Calculated properties

Within LDA, Ca2SeO (space group P4/mmm) is found to have a volume per atom of 20 Å^3/atom.
Sn4SiC4Ge (space group I-4) was studied in PBE+D3 (remark: doubtful: it includes the strain energy of another functional's geometry), where its alloy formation enthalpy from the I-4 parent compounds Si5C4Ge and Sn5C4Ge equals 22.70 meV atom⁻¹.
HfZrCO (space group R3m) was studied in MACE-MPA-0 (machine-learned potential), where its formation enthalpy equals -1.9 eV per atom.
Within GGA-PBEsol, a neutral Si-site vacancy (site 3 of 8) in GeSi8C3 (space group P3m1) (36-atom host supercell) is found to have a near-Fermi-level density of states (DOS, window half-width ≈ 0.4 eV) of 0.191 states/eV per atom.
A substitutional Se impurity at the Cl site in PbClI (space group Pnma) (1 in every 8 substituted) was studied in r²SCAN, where its total spin magnetic moment of the cell equals 1 μ_B and its maximum site-projected spin moment equals 0.364 μ_B.
LaScAlGaO6 (space group R3) was studied in MACE-MPA-0 (machine-learned potential), where its G_VRH equals 84.64 GPa, its E_Hill equals 217.7 GPa, its elastic stiffness c11 equals 316.2 GPa, its elastic stiffness c12 equals 136.8 GPa, its elastic stiffness c13 equals 90.80 GPa and its elastic stiffness c33 equals 271.0 GPa.
Within PBEsol+D3, the (10-11) surface plane of T2-MgAl2C2 (film 5.2 angstroms in thickness) (remark: doubtful: it includes the strain energy of another functional's geometry) is found to have a surface energy per unit area of 1.9 J/m².
Within PBEsol+D3(BJ), a neutral Cu interstitial in Sn2GeSSe5 (space group P1) (36-atom cell, from the pure elements) (remark: doubtful: it includes the strain energy of another functional's geometry) is found to have a formation energy of -0.3 eV.